Relaxed structures from a DFT study of HI adsorbed on Si-terminated MnP-type RhSi(011) (axes b < a < c) precovered with 8.8 I per nm²

They can include metastable forms and reference structures, such as a clean host or a free molecule. Learned potentials proposed many of the starting structures, and made any amorphous part.

A slab (HI15Rh48Si48), relaxed in rev-vdW-DF2 with the first 48 atoms held:
112
Lattice="13.2151 0 0 -5.5688 11.9845 0 0 0 25" pbc="T T F"
Si 12.645 1.027 6
Si 5.431 1.414 6
Si 7.949 4.023 6
Si 0.735 4.41 6
Si 3.253 7.019 6
Si 9.255 7.406 6
Si -1.443 10.016 6
Si 4.559 10.403 6
Rh 10.353 0.718 6.726
Rh 1.421 2.201 6.726
Rh 5.657 3.714 6.726
Rh 9.94 5.197 6.726
Rh 0.961 6.71 6.726
Rh 5.244 8.194 6.726
Rh -3.735 9.707 6.726
Rh 0.548 11.19 6.726
Rh 3.475 0.243 6.992
Rh 7.711 1.756 6.992
Rh -1.221 3.239 6.992
Rh 3.015 4.752 6.992
Rh 7.298 6.235 6.992
Rh -1.681 7.748 6.992
Rh 2.602 9.231 6.992
Rh 6.838 10.744 6.992
Si 3.701 2.543 7.718
Si 9.702 2.93 7.718
Si -0.995 5.539 7.718
Si 5.006 5.926 7.718
Si 7.524 8.535 7.718
Si 0.31 8.922 7.718
Si 2.828 11.531 7.718
Si -4.386 11.918 7.718
Si 0.161 2.173 8.795
Si 6.162 2.559 8.795
Si 8.68 5.169 8.795
Si 1.466 5.556 8.795
Si 3.984 8.165 8.795
Si -3.23 8.552 8.795
Si -0.712 11.161 8.795
Si 5.289 11.548 8.795
Rh 6.848 0.35 9.521
Rh 11.084 1.863 9.521
Rh 2.152 3.346 9.521
Rh 6.388 4.859 9.521
Rh -2.544 6.343 9.521
Rh 1.692 7.856 9.521
Rh 5.975 9.339 9.521
Rh -3.004 10.852 9.521
Rh 4.245 1.416 9.745
Rh 8.449 2.934 9.801
Rh -0.458 4.4 9.804
Rh 3.758 5.918 9.783
Rh 8.043 7.379 9.762
Rh -0.954 8.923 9.757
Rh 3.361 10.402 9.798
Rh 7.574 11.92 9.819
Si 9.097 0.729 10.51
Si 1.976 1.067 10.475
Si 4.412 3.715 10.485
Si 10.484 4.073 10.497
Si -0.315 6.733 10.473
Si 5.779 7.064 10.504
Si 8.236 9.695 10.515
Si 1.059 10.074 10.501
Si 2.295 6.728 11.542
Si 5.598 0.341 11.625
Si 11.614 0.781 11.619
Si 0.922 3.343 11.596
Si 6.925 3.759 11.605
Si 9.48 6.416 11.635
Si 4.789 9.398 11.605
Si -2.446 9.775 11.655
Rh 3.291 0.107 12.207
Rh 7.592 1.534 12.314
Rh 2.905 4.513 12.317
Rh 7.155 6.069 12.306
Rh -1.74 7.555 12.334
Rh 2.484 9.07 12.274
Rh -1.387 3.068 12.369
Rh 6.754 10.542 12.365
Rh 0.683 1.102 12.486
Rh 4.956 2.592 12.479
Rh 9.198 4.094 12.46
Rh 0.284 5.574 12.451
Rh 4.528 7.104 12.516
Rh 8.796 8.588 12.466
Rh -0.151 10.099 12.5
Rh 4.082 11.601 12.524
Si 0.576 7.859 13.076
Si 5.101 4.916 13.343
Si -1.96 5.29 13.319
Si 6.565 8.22 13.331
Si -4.133 10.889 13.279
Si 9.772 1.94 13.376
Si 2.77 2.122 13.369
Si 1.823 11.196 13.387
I 8.14 5.135 14.649
I 6.228 1.854 14.658
I -0.434 2.021 14.704
I 1.558 4.873 14.666
I 3.168 7.993 14.677
I 5.437 10.919 14.711
I -1.054 8.783 14.855
I -3.973 10.596 15.796
I 2.902 1.893 16.001
I 9.563 1.996 15.997
I 4.869 4.942 15.978
I -1.836 5.392 15.955
I 6.719 8.024 15.961
I 1.761 10.872 16.013
H 0.175 6.492 17.256
I 1.368 7.074 18.241

A slab (HI15Rh48Si48), relaxed in rev-vdW-DF2 with the first 48 atoms held:
112
Lattice="13.2151 0 0 -5.5688 11.9845 0 0 0 25" pbc="T T F"
Si 12.645 1.027 6
Si 5.431 1.414 6
Si 7.949 4.023 6
Si 0.735 4.41 6
Si 3.253 7.019 6
Si 9.255 7.406 6
Si -1.443 10.016 6
Si 4.559 10.403 6
Rh 10.353 0.718 6.726
Rh 1.421 2.201 6.726
Rh 5.657 3.714 6.726
Rh 9.94 5.197 6.726
Rh 0.961 6.71 6.726
Rh 5.244 8.194 6.726
Rh -3.735 9.707 6.726
Rh 0.548 11.19 6.726
Rh 3.475 0.243 6.992
Rh 7.711 1.756 6.992
Rh -1.221 3.239 6.992
Rh 3.015 4.752 6.992
Rh 7.298 6.235 6.992
Rh -1.681 7.748 6.992
Rh 2.602 9.231 6.992
Rh 6.838 10.744 6.992
Si 3.701 2.543 7.718
Si 9.702 2.93 7.718
Si -0.995 5.539 7.718
Si 5.006 5.926 7.718
Si 7.524 8.535 7.718
Si 0.31 8.922 7.718
Si 2.828 11.531 7.718
Si -4.386 11.918 7.718
Si 0.161 2.173 8.795
Si 6.162 2.559 8.795
Si 8.68 5.169 8.795
Si 1.466 5.556 8.795
Si 3.984 8.165 8.795
Si -3.23 8.552 8.795
Si -0.712 11.161 8.795
Si 5.289 11.548 8.795
Rh 6.848 0.35 9.521
Rh 11.084 1.863 9.521
Rh 2.152 3.346 9.521
Rh 6.388 4.859 9.521
Rh -2.544 6.343 9.521
Rh 1.692 7.856 9.521
Rh 5.975 9.339 9.521
Rh -3.004 10.852 9.521
Rh 4.245 1.416 9.745
Rh 8.449 2.934 9.802
Rh -0.458 4.4 9.803
Rh 3.758 5.918 9.785
Rh 8.043 7.379 9.763
Rh -0.954 8.924 9.756
Rh 3.361 10.402 9.798
Rh 7.574 11.92 9.819
Si 9.097 0.728 10.511
Si 1.976 1.068 10.475
Si 4.411 3.715 10.486
Si 10.485 4.073 10.497
Si -0.315 6.733 10.47
Si 5.78 7.063 10.505
Si 8.236 9.695 10.515
Si 1.059 10.075 10.498
Si 2.296 6.726 11.543
Si 5.598 0.341 11.624
Si 11.613 0.78 11.619
Si 0.924 3.343 11.597
Si 6.924 3.76 11.605
Si 9.479 6.413 11.637
Si 4.788 9.398 11.604
Si -2.448 9.775 11.655
Rh 3.29 0.109 12.206
Rh 7.592 1.533 12.314
Rh 2.904 4.513 12.328
Rh 7.154 6.068 12.313
Rh -1.743 7.554 12.33
Rh 2.483 9.069 12.274
Rh -1.388 3.066 12.366
Rh 0.283 5.571 12.447
Rh 6.755 10.541 12.366
Rh 0.682 1.101 12.484
Rh 4.957 2.591 12.477
Rh 9.196 4.092 12.457
Rh 4.529 7.103 12.518
Rh 8.795 8.588 12.467
Rh -0.153 10.099 12.496
Rh 4.082 11.6 12.525
Si 0.57 7.859 13.062
Si 5.103 4.915 13.345
Si -1.959 5.285 13.326
Si 6.563 8.223 13.326
Si -4.132 10.891 13.278
Si 9.773 1.94 13.376
Si 2.769 2.127 13.366
Si 1.82 11.197 13.383
I 6.231 1.858 14.658
I -0.433 2.021 14.7
I 1.542 4.889 14.677
I 8.154 5.139 14.65
I 3.174 8.002 14.674
I 5.438 10.914 14.715
I -1.049 8.78 14.85
I -3.959 10.606 15.793
I -1.819 5.396 15.933
I 2.9 1.906 15.997
I 9.567 1.994 15.996
I 4.88 4.946 15.971
I 6.759 8.028 15.99
I 1.774 10.875 16.007
H 4.7 8.145 17.632
I 3.442 7.997 18.69

A slab (HI15Rh48Si48), relaxed in rev-vdW-DF2 with the first 48 atoms held:
112
Lattice="13.2151 0 0 -5.5688 11.9845 0 0 0 25" pbc="T T F"
Si 12.645 1.027 6
Si 5.431 1.414 6
Si 7.949 4.023 6
Si 0.735 4.41 6
Si 3.253 7.019 6
Si 9.255 7.406 6
Si -1.443 10.016 6
Si 4.559 10.403 6
Rh 10.353 0.718 6.726
Rh 1.421 2.201 6.726
Rh 5.657 3.714 6.726
Rh 9.94 5.197 6.726
Rh 0.961 6.71 6.726
Rh 5.244 8.194 6.726
Rh -3.735 9.707 6.726
Rh 0.548 11.19 6.726
Rh 3.475 0.243 6.992
Rh 7.711 1.756 6.992
Rh -1.221 3.239 6.992
Rh 3.015 4.752 6.992
Rh 7.298 6.235 6.992
Rh -1.681 7.748 6.992
Rh 2.602 9.231 6.992
Rh 6.838 10.744 6.992
Si 3.701 2.543 7.718
Si 9.702 2.93 7.718
Si -0.995 5.539 7.718
Si 5.006 5.926 7.718
Si 7.524 8.535 7.718
Si 0.31 8.922 7.718
Si 2.828 11.531 7.718
Si -4.386 11.918 7.718
Si 0.161 2.173 8.795
Si 6.162 2.559 8.795
Si 8.68 5.169 8.795
Si 1.466 5.556 8.795
Si 3.984 8.165 8.795
Si -3.23 8.552 8.795
Si -0.712 11.161 8.795
Si 5.289 11.548 8.795
Rh 6.848 0.35 9.521
Rh 11.084 1.863 9.521
Rh 2.152 3.346 9.521
Rh 6.388 4.859 9.521
Rh -2.544 6.343 9.521
Rh 1.692 7.856 9.521
Rh 5.975 9.339 9.521
Rh -3.004 10.852 9.521
Rh 4.245 1.416 9.743
Rh 8.449 2.934 9.801
Rh -0.457 4.401 9.803
Rh 3.758 5.918 9.785
Rh 8.044 7.38 9.762
Rh -0.954 8.924 9.756
Rh 3.36 10.401 9.801
Rh 7.574 11.92 9.819
Si 9.096 0.728 10.511
Si 1.975 1.068 10.475
Si 4.41 3.715 10.487
Si 10.485 4.074 10.495
Si -0.315 6.734 10.472
Si 5.78 7.064 10.502
Si 8.236 9.695 10.513
Si 1.059 10.074 10.504
Si 2.296 6.728 11.544
Si 5.599 0.342 11.622
Si 11.616 0.78 11.618
Si 0.925 3.344 11.598
Si 6.924 3.758 11.605
Si 9.483 6.414 11.636
Si 4.789 9.397 11.606
Si -2.443 9.778 11.654
Rh 3.292 0.113 12.205
Rh 7.591 1.534 12.313
Rh 2.903 4.513 12.329
Rh 7.156 6.068 12.303
Rh -1.74 7.558 12.331
Rh 2.484 9.068 12.285
Rh -1.388 3.068 12.366
Rh 0.282 5.571 12.447
Rh 6.753 10.542 12.366
Rh 0.682 1.102 12.486
Rh 4.957 2.595 12.48
Rh 9.197 4.095 12.457
Rh 4.53 7.101 12.515
Rh 8.797 8.588 12.463
Rh -0.148 10.104 12.504
Rh 4.08 11.601 12.529
Si 0.571 7.859 13.068
Si 5.103 4.915 13.346
Si -1.959 5.288 13.328
Si 6.57 8.219 13.327
Si -4.13 10.89 13.271
Si 9.779 1.94 13.359
Si 2.768 2.128 13.368
Si 1.822 11.197 13.398
I 8.145 5.143 14.645
I 6.213 1.83 14.659
I -0.436 2.026 14.703
I 1.545 4.891 14.677
I 3.198 8.003 14.684
I 5.443 10.929 14.714
I -1.042 8.783 14.855
I -3.958 10.594 15.774
I -1.823 5.399 15.933
I 2.886 1.899 15.999
I 9.535 2.025 16.001
I 4.885 4.934 15.982
I 6.73 8.038 15.956
I 1.787 10.873 16.036
H 11.215 0.889 17.566
I 12.244 0.231 18.681

A slab (HI15Rh48Si48), relaxed in rev-vdW-DF2 with the first 48 atoms held:
112
Lattice="13.2151 0 0 -5.5688 11.9845 0 0 0 25" pbc="T T F"
Si 12.645 1.027 6
Si 5.431 1.414 6
Si 7.949 4.023 6
Si 0.735 4.41 6
Si 3.253 7.019 6
Si 9.255 7.406 6
Si -1.443 10.016 6
Si 4.559 10.403 6
Rh 10.353 0.718 6.726
Rh 1.421 2.201 6.726
Rh 5.657 3.714 6.726
Rh 9.94 5.197 6.726
Rh 0.961 6.71 6.726
Rh 5.244 8.194 6.726
Rh -3.735 9.707 6.726
Rh 0.548 11.19 6.726
Rh 3.475 0.243 6.992
Rh 7.711 1.756 6.992
Rh -1.221 3.239 6.992
Rh 3.015 4.752 6.992
Rh 7.298 6.235 6.992
Rh -1.681 7.748 6.992
Rh 2.602 9.231 6.992
Rh 6.838 10.744 6.992
Si 3.701 2.543 7.718
Si 9.702 2.93 7.718
Si -0.995 5.539 7.718
Si 5.006 5.926 7.718
Si 7.524 8.535 7.718
Si 0.31 8.922 7.718
Si 2.828 11.531 7.718
Si -4.386 11.918 7.718
Si 0.161 2.173 8.795
Si 6.162 2.559 8.795
Si 8.68 5.169 8.795
Si 1.466 5.556 8.795
Si 3.984 8.165 8.795
Si -3.23 8.552 8.795
Si -0.712 11.161 8.795
Si 5.289 11.548 8.795
Rh 6.848 0.35 9.521
Rh 11.084 1.863 9.521
Rh 2.152 3.346 9.521
Rh 6.388 4.859 9.521
Rh -2.544 6.343 9.521
Rh 1.692 7.856 9.521
Rh 5.975 9.339 9.521
Rh -3.004 10.852 9.521
Rh 8.068 7.408 9.743
Rh 4.222 1.387 9.761
Rh 8.438 2.932 9.756
Rh -0.463 4.409 9.801
Rh 3.751 5.928 9.818
Rh -0.943 8.926 9.798
Rh 3.366 10.394 9.804
Rh 7.581 11.91 9.787
Si 9.076 0.743 10.473
Si 1.957 1.071 10.501
Si 4.414 3.703 10.512
Si 10.45 4.081 10.505
Si -0.295 6.72 10.512
Si 5.799 7.061 10.474
Si 8.233 9.705 10.49
Si 1.093 10.067 10.494
Si 11.687 0.737 11.545
Si 5.663 0.423 11.638
Si 0.963 3.404 11.605
Si 9.42 6.337 11.62
Si 2.221 6.774 11.619
Si 4.747 9.338 11.598
Si -2.468 9.749 11.604
Si 6.949 3.789 11.658
Rh 7.114 6.107 12.206
Rh 3.334 0.075 12.299
Rh 7.654 1.571 12.333
Rh -1.34 3.075 12.287
Rh -1.798 7.527 12.311
Rh 6.726 10.506 12.332
Rh 2.929 4.549 12.36
Rh 2.435 9.061 12.365
Rh 4.105 11.566 12.449
Rh 0.708 1.106 12.514
Rh 4.975 2.597 12.462
Rh 9.246 4.116 12.51
Rh 0.258 5.609 12.529
Rh 4.503 7.095 12.482
Rh 8.782 8.589 12.485
Rh -0.195 10.085 12.454
Si 9.96 1.869 13.071
Si 2.749 2.225 13.324
Si 5.256 4.9 13.274
Si 1.862 11.282 13.326
Si -2.002 5.212 13.389
Si 0.381 7.936 13.375
Si 6.59 8.124 13.367
Si -4.287 10.904 13.351
I -1.265 11.101 14.641
I -0.616 2.003 14.682
I 1.63 4.936 14.711
I -3.179 7.801 14.661
I 3.393 8.022 14.699
I 5.367 10.888 14.679
I 8.362 2.801 14.872
I 5.437 4.61 15.778
I 2.925 2.033 15.949
I 1.983 11.403 15.926
I 6.718 7.89 15.99
I 0.175 7.998 15.993
I -4.511 10.923 15.989
I -1.988 4.868 16.058
H 9.13 5.191 17.65
I 8.112 5.154 18.947
